An O atom (neighbours Ga at 1.82 Å (which has 4 O), Zn at 2.01 Å (4 O), In at 2.06 Å (4 O); 2.95 Å from the defect) at an O vacancy (charge +1; the missing O was bonded to 3 In and 1 Ga; nearest metals In at 2.1 Å, In at 2.2 Å, In at 2.3 Å, Ga at 2.3 Å and Ga at 3.3 Å) in amorphous form of InGaZnO4 was studied in HSE06 on r²SCAN geometries (remark: not checked against measurements; a learned potential made the glass; it may ionize in a larger cell; this form is never the stable one in HSE06), where its isotropic ¹⁷O hyperfine coupling equals -34.1 MHz, its principal ¹⁷O hyperfine value (smallest in size) equals -26.0 MHz, its principal ¹⁷O hyperfine value (middle in size) equals -26.1 MHz and its principal ¹⁷O hyperfine value (largest in size) equals -50.0 MHz.